Simulation summary

Q: What does DFT (r2SCAN) give for F solute at the Σ13 (431)/[-111] symmetrical tilt grain boundary of fcc Cu (energetically preferred interstitial position, 0.98 nm² of boundary area per solute atom) (remark: this method missed its lab check)?
A: The segregation energy from a substitutional site in bulk Cu (negative if bound) is -1.11 eV.